Calculations on In6Pd4Sr in I-42m with DFT-r2SCAN yield a unscreened plasma energy of free electrons of 3.53 eV, a least unscreened plasma energy over polarisations of 3.37 eV, a lowest plasmon of 11.14 eV, a sunlight absorbed by an opaque piece of 41 %, a daylight through a 10 nm film of 20 % and a width of hyperbolic range of 0.00 eV.
With DFT-r2SCAN, we obtain for PdTi3O in Pm-3m a unscreened plasma energy of free electrons of 3.52 eV, a lowest plasmon of 8.73 eV, a sunlight absorbed by an opaque piece of 42 %, a daylight through a 10 nm film of 22 % and a mean interband ε2 from 800 to 2500 nm of 39.
Calculations on Pd6SnAs in P4/mmm with DFT-r2SCAN yield a unscreened plasma energy of free electrons of 3.22 eV, a least unscreened plasma energy over polarisations of 2.99 eV, a lowest plasmon of 14.04 eV, a plasmonic quality −ε1/ε2 at 633 nm of 0.15, a sunlight absorbed by an opaque piece of 37 % and a daylight through a 10 nm film of 14 %.
With DFT-r2SCAN, we obtain for Zn3Ag2Ca2 in C2/m a unscreened plasma energy of free electrons of 5.29 eV, a least unscreened plasma energy over polarisations of 4.27 eV, a lowest plasmon of 10.38 eV, a plasmonic quality −ε1/ε2 at 633 nm of 1.3, a sunlight absorbed by an opaque piece of 24 % and a daylight through a 10 nm film of 35 %.
With DFT-r2SCAN, we obtain for CuPt14Ti in P4/mmm a unscreened plasma energy of free electrons of 4.75 eV, a least unscreened plasma energy over polarisations of 4.25 eV, a plasmonic quality −ε1/ε2 at 633 nm of 0.74, a sunlight absorbed by an opaque piece of 25 %, a daylight through a 10 nm film of 15 % and a width of hyperbolic range of 0.00 eV.
Calculations on MgCu5 in P-62m with DFT-r2SCAN yield a unscreened plasma energy of free electrons of 8.12 eV, a least unscreened plasma energy over polarisations of 7.65 eV, a lowest plasmon of 10.65 eV, a plasmonic quality −ε1/ε2 at 633 nm of 2.0, a sunlight absorbed by an opaque piece of 20 % and a daylight through a 10 nm film of 37 %.
With DFT-r2SCAN, we obtain for Sn5Nb6La in R-3m a unscreened plasma energy of free electrons of 1.95 eV, a least unscreened plasma energy over polarisations of 0.99 eV, a lowest plasmon of 16.57 eV, a sunlight absorbed by an opaque piece of 46 %, a daylight through a 10 nm film of 24 % and a width of hyperbolic range of 0.00 eV.
Calculations on Zn2RhBa2 in C2/m with DFT-r2SCAN yield a unscreened plasma energy of free electrons of 2.64 eV, a least unscreened plasma energy over polarisations of 2.42 eV, a lowest plasmon of 8.93 eV, a plasmonic quality −ε1/ε2 at 633 nm of 0.17, a sunlight absorbed by an opaque piece of 44 % and a daylight through a 10 nm film of 30 %.
With DFT-r2SCAN, we obtain for AlGa2Pd5Ca2 in P4/mbm a unscreened plasma energy of free electrons of 4.04 eV, a least unscreened plasma energy over polarisations of 3.72 eV, a lowest plasmon of 11.70 eV, a plasmonic quality −ε1/ε2 at 633 nm of 0.80, a sunlight absorbed by an opaque piece of 33 % and a daylight through a 10 nm film of 39 %.
With DFT-r2SCAN, we obtain for SnHfSb in P4/nmm a unscreened plasma energy of free electrons of 4.60 eV, a least unscreened plasma energy over polarisations of 2.57 eV, a lowest plasmon of 16.42 eV, a sunlight absorbed by an opaque piece of 49 %, a daylight through a 10 nm film of 26 % and a width of hyperbolic range of 0.00 eV.
With DFT-r2SCAN, we obtain for AuSn5 in Cmmm a unscreened plasma energy of free electrons of 8.40 eV, a least unscreened plasma energy over polarisations of 7.14 eV, a lowest plasmon of 12.93 eV, a plasmonic quality −ε1/ε2 at 633 nm of 1.3, a sunlight absorbed by an opaque piece of 15 % and a daylight through a 10 nm film of 12 %.
Calculations on Au6Zn8Ge in R-3 with DFT-r2SCAN yield a unscreened plasma energy of free electrons of 5.16 eV, a least unscreened plasma energy over polarisations of 4.22 eV, a lowest plasmon of 11.55 eV, a plasmonic quality −ε1/ε2 at 633 nm of 0.70, a sunlight absorbed by an opaque piece of 29 % and a daylight through a 10 nm film of 21 %.
Calculations on Ru2ZrSi2 in I4/mmm with DFT-r2SCAN yield a unscreened plasma energy of free electrons of 5.13 eV, a least unscreened plasma energy over polarisations of 4.50 eV, a lowest plasmon of 18.92 eV, a sunlight absorbed by an opaque piece of 46 %, a daylight through a 10 nm film of 31 % and a width of hyperbolic range of 0.00 eV.
Calculations on Pt3IrCa2Si4 in P-4m2 with DFT-r2SCAN yield a unscreened plasma energy of free electrons of 4.24 eV, a least unscreened plasma energy over polarisations of 1.80 eV, a lowest plasmon of 18.17 eV, a plasmonic quality −ε1/ε2 at 633 nm of 0.37, a sunlight absorbed by an opaque piece of 40 % and a daylight through a 10 nm film of 31 %.
With DFT-r2SCAN, we obtain for GaZn2NiLa in P4/mmm a unscreened plasma energy of free electrons of 2.74 eV, a least unscreened plasma energy over polarisations of 2.67 eV, a lowest plasmon of 13.20 eV, a sunlight absorbed by an opaque piece of 47 %, a daylight through a 10 nm film of 19 % and a width of hyperbolic range of 0.00 eV.
Calculations on In3RuBa in Pm-3m with DFT-r2SCAN yield a unscreened plasma energy of free electrons of 2.61 eV, a lowest plasmon of 11.12 eV, a sunlight absorbed by an opaque piece of 56 %, a daylight through a 10 nm film of 25 % and a mean interband ε2 from 800 to 2500 nm of 9.2.
With DFT-r2SCAN, we obtain for W6V7 in R-3m a unscreened plasma energy of free electrons of 2.77 eV, a least unscreened plasma energy over polarisations of 2.53 eV, a lowest plasmon of 23.73 eV, a sunlight absorbed by an opaque piece of 40 %, a daylight through a 10 nm film of 13 % and a width of hyperbolic range of 0.00 eV.
With r2SCAN+rVV10, we obtain for AlPtSrBa in R3m a unscreened plasma energy of free electrons of 2.86 eV, a least unscreened plasma energy over polarisations of 1.83 eV, a lowest plasmon of 6.71 eV, a plasmonic quality −ε1/ε2 at 633 nm of 0.84, a sunlight absorbed by an opaque piece of 41 % and a daylight through a 10 nm film of 48 %.
With DFT-r2SCAN, we obtain for Al4Ga2Ba in Cmmm a unscreened plasma energy of free electrons of 5.79 eV, a least unscreened plasma energy over polarisations of 4.31 eV, a lowest plasmon of 12.53 eV, a plasmonic quality −ε1/ε2 at 633 nm of 0.24, a sunlight absorbed by an opaque piece of 30 % and a daylight through a 10 nm film of 12 %.
With DFT-r2SCAN, we obtain for Sn2Zn2Ba in P4/nmm a unscreened plasma energy of free electrons of 4.65 eV, a least unscreened plasma energy over polarisations of 1.88 eV, a lowest plasmon of 11.46 eV, a sunlight absorbed by an opaque piece of 42 %, a daylight through a 10 nm film of 18 % and a width of hyperbolic range of 0.32 eV.
Calculations on Sn3In2Sr in C2/c with DFT-r2SCAN yield a unscreened plasma energy of free electrons of 4.62 eV, a least unscreened plasma energy over polarisations of 3.94 eV, a lowest plasmon of 12.12 eV, a plasmonic quality −ε1/ε2 at 633 nm of 0.76, a sunlight absorbed by an opaque piece of 24 % and a daylight through a 10 nm film of 16 %.
Calculations on Pd3Te8 in R-3 with r2SCAN+rVV10 yield a unscreened plasma energy of free electrons of 4.73 eV, a least unscreened plasma energy over polarisations of 4.00 eV, a plasmonic quality −ε1/ε2 at 633 nm of 0.32, a sunlight absorbed by an opaque piece of 33 %, a daylight through a 10 nm film of 23 % and a mean interband ε2 from 800 to 2500 nm of 45.
With DFT-r2SCAN, we obtain for PtIrNbTi in Pmmm a unscreened plasma energy of free electrons of 6.59 eV, a least unscreened plasma energy over polarisations of 6.16 eV, a lowest plasmon of 8.26 eV, a sunlight absorbed by an opaque piece of 37 %, a daylight through a 10 nm film of 15 % and a width of hyperbolic range of 0.00 eV.
With DFT-r2SCAN, we obtain for SnTi2 in I4/mmm a unscreened plasma energy of free electrons of 2.38 eV, a lowest plasmon of 16.88 eV, a sunlight absorbed by an opaque piece of 45 %, a daylight through a 10 nm film of 24 % and a mean interband ε2 from 800 to 2500 nm of 37.